{"compound": "4H-silicon carbide", "space_group": "P6_3mc, no. 186", "system": "C-site Cl (Cl_C), 4H polytype, hexagonal (h) C site, charge -1, no free-carrier scattering, 1e20 defects/cm³, averaged over directions", "method": "r2SCAN + T-matrix and Boltzmann transport", "remark": "this method missed its lab check on dopants that give free carriers; the defect's scattering is probably a little low", "lattice thermal conductivity reduction at 300 K [%]": 50, "thermal resistivity increment ΔW (300 K) [m K/kW]": 2.3}